{"formula": "HfNi₂Si₂", "sg": "I4/mmm", "case": "under uniaxial strain of -2% in the [001] direction", "xc": "PBEsol+DMFT", "maximum PM-phase persistent d-shell moment [μ_B]": 0.031, "maximum equal-time d-shell moment [μ_B]": 0.960, "quasiparticle mass renormalization": 1.121}
{"formula": "NbAgCu4", "sg": "F-43m", "xc": "PBEsol+DMFT", "maximum PM-phase persistent d-shell moment [μ_B]": 0.243, "maximum equal-time d-shell moment [μ_B]": 1.854, "quasiparticle mass renormalization": 1.125}